We ran r²SCAN on a neutral B-on-Si antisite in Fe6BSi2 [P31m] (27-atom cell) and found that its density of electronic states g(E) within roughly 0.4 eV on either side of the Fermi level is 0.438 states/eV per atom, its spin polarization near the Fermi level is -54.54 %, its net spin magnetisation per cell is 40.73 μB and its highest spin moment of any atom is 2.595 μB.

We ran SG4 on φ-AgIn₂ (remark: doubtful) and found that its density of electronic states g(E) within roughly 0.4 eV on either side of the Fermi level is 0.356 states/eV per atom.